DFT results

When C on P's site at the Ga core of the Lomer edge dislocation in cubic GaP (space group F-43m) (Burgers vector 1/2⟨110⟩, line along ⟨110⟩, glide plane (001), core structure: 5/7 ring, one defect per 15.4 Å of line) is calculated with dielectric-dependent r²SCAN hybrid on r²SCAN geometries (remark: the same calculation in r2SCAN missed its lab check in Si; includes the potential of a charged line, which depends on the cell; the crystal between the cell's cores is strongly sheared), the binding energy to the dislocation in charge state -1 (positive = attractive) is 0.23 eV.
When Pd on Ir's site at the 1/2⟨110⟩ edge dislocation in cubic Ir (space group Fm-3m) (1/2⟨110⟩(111) slip system, dislocation line along ⟨112⟩, one defect every 9.4 Å along the dislocation) is calculated with r²SCAN on PBEsol geometries (remark: this method missed its lab check in other metals), the defect–dislocation binding energy, positive for attraction is 0.52 eV.
When Ni on In's site at the In core of the 90° Shockley partial in cubic InP (space group F-43m) (Burgers vector 1/6⟨112⟩, line along ⟨110⟩, glide plane (111), core structure: glide set, with the double-period reconstruction, one defect per 16.7 Å of line) is calculated with HSE06 on r²SCAN geometries (remark: the same calculation in r2SCAN missed its lab check in Si; includes the potential of a charged line, which depends on the cell), the Eb to the dislocation, attraction positive, EF − E_VBM = 64% of Eg, q = +2 at the core and -1 in the bulk is 0.73 eV.
When B on Al's site at the As core of the 90° Shockley partial in cubic AlAs (space group F-43m) (Burgers vector 1/6⟨112⟩, line along ⟨110⟩, glide plane (111), core structure: glide set, with the double-period reconstruction, one defect per 16.1 Å of line) is calculated with dielectric-dependent r²SCAN hybrid on r²SCAN geometries (remark: the same calculation in r2SCAN missed its lab check in Si), the binding energy to the dislocation in charge state 0 (positive = attractive) is 0.48 eV.
We ran HSE06 on r²SCAN geometries on Ca on Al's site at the threading screw (c-type) dislocation in AlN (space group P63mc) (Burgers vector [0001], line along [0001], lowest core structure found, one defect per 10.0 Å of line) (remark: the same calculation in r2SCAN missed its lab check in Si) and found that its binding energy to the dislocation (positive = attractive) at a Fermi level 1.8 eV above the VBM is 4.42 eV and its binding energy to the dislocation (positive = attractive) at a Fermi level 3.94 eV above the VBM is 4.19 eV.
When As on N's site at the perfect screw dislocation in cubic BN (space group F-43m) (Burgers vector 1/2⟨110⟩, line along ⟨110⟩, lowest-energy core found, one defect per 10.2 Å of dislocation line) is calculated with r²SCAN (remark: this method missed its lab check in Si), the binding energy to the dislocation in charge state 0 (positive = attractive) is 1.16 eV and the binding energy to the dislocation in charge state +1 (positive = attractive) is 2.27 eV.
We ran HSE06 on r²SCAN geometries on Ga on Al's site at the Sb core of the 30° Shockley partial in cubic AlSb (space group F-43m) (Burgers vector 1/6⟨112⟩, line along ⟨110⟩, glide plane (111), core structure: glide set, with its core atoms paired along the line, one defect per 17.5 Å of line) (remark: the same calculation in r2SCAN missed its lab check in Si) and found that its binding energy to the dislocation (positive = attractive) at a Fermi level 0.14 eV above the VBM is 0.02 eV and its binding energy to the dislocation (positive = attractive) at a Fermi level 1.01 eV above the VBM is 0.02 eV.
We ran r²SCAN on Sn on Zn's site at the threading mixed (a+c) dislocation in hexagonal OZn (space group P6_3mc) (b = 1/3⟨11-23⟩, line direction [0001], slip plane (1-100), lowest-energy core found, one defect every 10.4 Å along the line) (remark: this method missed its lab check in Si; may not be converged with the cell's size) and found that its binding energy to the dislocation (positive = attractive) at a Fermi level 0.11 eV above the VBM is 1.22 eV and its binding energy to the dislocation (positive = attractive) at a Fermi level 1.19 eV above the VBM is 1.22 eV.
When interstitial B at the C core of the basal 90° Shockley partial in hexagonal CSi (space group P6_3mc) (4H polytype, Burgers vector 1/3⟨1-100⟩, line along ⟨11-20⟩, glide plane (0001), core structure: glide set, with the double-period reconstruction, one defect per 12.3 Å of line) is calculated with HSE06 on r²SCAN geometries (remark: the same calculation in r2SCAN missed its lab check in Si; the core shifts or is rebuilt, so it depends on the defects' spacing), the segregation energy from the bulk (charge state +1) to the dislocation core (charge state -1), Fermi level at mid-gap, sign chosen so that positive means attraction is 5.05 eV, the binding energy to the dislocation in charge state +1 (positive = attractive) is 4.62 eV and the binding energy to the dislocation in charge state -1 (positive = attractive) is 7.13 eV.
We ran r²SCAN on PBEsol geometries on interstitial C at the 1/2⟨110⟩ 60° dislocation in cubic Pt (space group Fm-3m) (1/2⟨110⟩(111) slip system, dislocation line along ⟨110⟩, one defect every 8.3 Å along the dislocation) (remark: this method missed its lab check in other metals) and found that its defect–dislocation binding energy, positive for attraction is 1.07 eV.
We ran HSE06 on r²SCAN geometries on interstitial Ca at the 90° Shockley partial in Si (space group Fd-3m) (Burgers vector 1/6⟨112⟩, line along ⟨110⟩, glide plane (111), core structure: glide set, with the double-period reconstruction, one defect per 15.4 Å of line) (remark: the same calculation in r2SCAN missed its lab check) and found that its binding energy to the dislocation in charge state +2 (positive = attractive) is 2.03 eV and its binding energy to the dislocation in charge state +1 (positive = attractive) is 2.07 eV.
We ran HSE06 on r²SCAN geometries on interstitial He at the 90° Shockley partial in cubic C (space group Fd-3m) (Burgers vector 1/6⟨112⟩, line along ⟨110⟩, glide plane (111), core structure: glide set, with the double-period reconstruction, one defect per 10.1 Å of line) (remark: the same calculation in r2SCAN missed its lab check in Si) and found that its binding energy to the dislocation in charge state 0 (positive = attractive) is 2.72 eV.
When P on As's site at the Ga core of the perfect 60° dislocation in cubic AsGa (space group F-43m) (Burgers vector 1/2⟨110⟩, line along ⟨110⟩, glide plane (111), core structure: glide set, with a 5/7 ring and a single period, one defect per 16.0 Å of line) is calculated with HSE06 on r²SCAN geometries (remark: the same calculation in r2SCAN missed its lab check in Si), the binding energy to the dislocation (positive = attractive) at a Fermi level 0.17 eV above the VBM is 0.13 eV and the binding energy to the dislocation (positive = attractive) at a Fermi level 1.08 eV above the VBM is 0.13 eV.
We ran r²SCAN on PBEsol geometries on Re on Ta's site at the ⟨100⟩ edge dislocation in Ta (space group Im-3m) (Burgers vector ⟨100⟩, line along ⟨011⟩, glide plane (011), one defect per 9.3 Å of line) (remark: this method missed its lab check) and found that its defect–dislocation binding energy, positive for attraction is 0.34 eV.
We ran dielectric-dependent r²SCAN hybrid on r²SCAN geometries on Ge on B's site at the B core of the 90° Shockley partial in cubic AsB (space group F-43m) (Burgers vector 1/6⟨112⟩, line along ⟨110⟩, glide plane (111), core structure: glide set, with the double-period reconstruction, one defect per 13.5 Å of line) (remark: the same calculation in r2SCAN missed its lab check in Si; includes the potential of a charged line, which depends on the cell) and found that its binding energy to the dislocation in charge state +1 (positive = attractive) is 1.60 eV.
We ran r²SCAN on interstitial Fe at the 30° Shockley partial in cubic Ge (space group Fd-3m) (Burgers vector 1/6⟨112⟩, line along ⟨110⟩, glide plane (111), core structure: glide set, with its core atoms paired along the line, one defect per 16.1 Å of line) (remark: this method missed its lab check in Si) and found that its segregation energy from the bulk (charge state +1) to the dislocation core (charge state -1), Fermi level at mid-gap, sign chosen so that positive means attraction is 0.46 eV and its binding energy to the dislocation in charge state 0 (positive = attractive) is 0.79 eV.
When Ni on Cu's site at the 1/2⟨110⟩ 60° dislocation in cubic Cu (space group Fm-3m) (1/2⟨110⟩(111) slip system, dislocation line along ⟨110⟩, one defect every 7.6 Å along the dislocation) is calculated with PBEsol (remark: the same calculation in r2SCAN missed its lab check), the defect–dislocation binding energy, positive for attraction is 0.04 eV.
We ran dielectric-dependent r²SCAN hybrid on r²SCAN geometries on interstitial Na at the perfect screw dislocation in cubic CdTe (space group F-43m) (Burgers vector 1/2⟨110⟩, line along ⟨110⟩, core structure: shuffle set, in the middle of a six-membered ring, one defect per 18.5 Å of line) (remark: the same calculation in r2SCAN missed its lab check in Si; the core shifts or is rebuilt, so it depends on the defects' spacing) and found that its binding energy to the dislocation in charge state +1 (positive = attractive) is 0.26 eV.
We ran HSE06 on r²SCAN geometries on interstitial Cu at the P core of the 30° Shockley partial in BP (space group F-43m) (Burgers vector 1/6⟨112⟩, line along ⟨110⟩, glide plane (111), core structure: glide set, with its core atoms paired along the line, one defect per 12.8 Å of line) (remark: the same calculation in r2SCAN missed its lab check in Si; includes the potential of a charged line, which depends on the cell) and found that its binding energy to the dislocation (positive = attractive) at a Fermi level 0.16 eV above the VBM is 1.04 eV and its binding energy to the dislocation (positive = attractive) at a Fermi level 1.68 eV above the VBM is 2.83 eV.
We ran r²SCAN on the N vacancy at the threading edge (a-type) dislocation in hexagonal GaN (space group P6_3mc) (Burgers vector 1/3⟨11-20⟩, line along [0001], glide plane (1-100), core structure: 8 ring, one defect per 10.4 Å of line) (remark: this method missed its lab check in Si; the core shifts or is rebuilt, so it depends on the defects' spacing; may include the metastable core's own relaxation) and found that its binding energy to the dislocation (positive = attractive) at a Fermi level 0.5 eV above the VBM is 2.93 eV and its binding energy to the dislocation (positive = attractive) at a Fermi level 2.03 eV above the VBM is 4.51 eV.